## rhombohedral Al3InP2As2 (space group R3m, rhombohedral)
DFT-HSE06 results
calculated minimum direct band gap: 2.517 eV

## orthorhombic TiY2N3 (space group Cmmm, orthorhombic)
DFT-HSE06 results
calculated electronic band gap: 0.00 eV

## orthorhombic Ga2IrLa (space group Cmcm, orthorhombic)
DFT-PBEsol results
lowest zone-centre optic mode frequency (negative when imaginary): 57.88 1/cm

## WMn2GaB4 (space group Pmmm)
DFT (LDA) results
formation energy from the elements: -0.32 eV/atom